Simulation summary

| crystal | symmetry | case | lab value | theory | remark | result |
|---|---|---|---|---|---|---|
| trigonal As2MoTe2 | P3m1 | - | - | TASK | - | theoretical min. direct gap minus E_g (TASK mGGA) 0.38 eV |
| Mg4Te3S | P3m1 | - | - | r2SCAN+rVV10 | without LO-TO splitting | maximum zone-center phonon frequency (no LO-TO splitting) 371 cm-1 |
| tetragonal HgIn2Mg | P4/mmm | - | - | r2SCAN+rVV10 | - | V/N 22.9 Å³ per atom |
| rhombohedral Cu2S4Sn | R-3m | - | - | DFT-r2SCAN | - | magnetic moment per atom 0.00 μ_B/atom |
| orthorhombic AgCa2CuO4 | Cmce | - | - | DFT-r2SCAN | - | elastic shear modulus 46 GPa; Young's modulus 120 GPa |
| rhombohedral BiSbTe3 | R3m | - | - | perturbation theory (r2SCAN) | - | high-frequency dielectric constant ε_∞ used in the AMSET calculation 29.5 |
| CdZnSn2As4 | I-4 | - | - | rev-vdW-DF2 | - | magnetic moment per atom 0.00 μ_B/atom |
| rhombohedral SeSn | R-3m | - | SeSn (Pnma): smallest direct gap = 1.3 eV | r2SCAN+rVV10 | - | theoretical direct gap E_g^dir 0.27 eV |
| Al4Rh2O9 | C2/m | - | - | DFT-HSE06 | - | theoretical E_gap 3.82 eV |
| trigonal Al3GaZn2 | P-3m1 | - | - | DFT-r2SCAN | - | V/N 15.7 Å³ per atom |
| orthorhombic AlGa3P4 | Pmn2_1 | - | - | HSEsol | - | high-frequency dielectric constant 8.51; frequency of the softest optical mode at the Brillouin-zone center 80 cm-1; highest phonon frequency at Γ with the non-analytical term correction 469 cm-1 |
| hexagonal BHf3Si3W2 | P6_3/mcm | - | - | Meep, on r2SCAN | - | WGP ER (λ = 365 nm) 32.4 dB; optical transmission through the wire-grid polarizer (WGP) at 365 nm 65 % |
| BaNb2O6 | Cm | - | - | DFT-r2SCAN | - | heat of formation -3.06 eV atom⁻¹ |
| monoclinic Nb9O40Sc10Ta | C2 | - | - | DFT-r2SCAN | - | heat of formation -3.34 eV atom⁻¹ |
| Li2MgGa | P-43m | (100) surface | - | DFT-r2SCAN | - | surface energy 0.86 J/m² |
| PaBO4 | I41/amd | temperature: 300 | - | DFT-HSE06 | - | BTE-calculated κ_latt in the direction of easiest heat flow at 300 K (DFT-HSE06) 14.48 W/m-K; κ_L,avg (300 K, isotopically pure, BTE, HSE06) 11.65 W/m-K; HSE06-BTE ratio of four-phonon to total scattering for heat-conducting modes at T = 300 K 5.0 %; κ-weighted median phonon MFP (HSE06, BTE, 300 K) 32.3 nm; HSE06 lattice thermal conductivity in the a direction at 300 K from the phonon BTE 10.17 W/m-K; lattice thermal conductivity along the b axis at 300 K from the Boltzmann transport equation with HSE06 10.17 W/m-K |